First-principles data

r²SCAN+rVV10 gives CrH3 in R-3c, no. 167 an energy above competing phases of 106 meV/atom.
r²SCAN+rVV10 predicts that Sc2Te2S in P2_1/m, no. 11 has an energy of formation of -1.63 eV/atom.
HSE06 hybrid DFT predicts that GeIrO4 in P2_1/c, no. 14 has an energy of formation of -1.23 eV/atom.
r2SCAN meta-GGA predicts that CsMn2SbBr2 in P222 has a volume of 33.7 Å³/atom.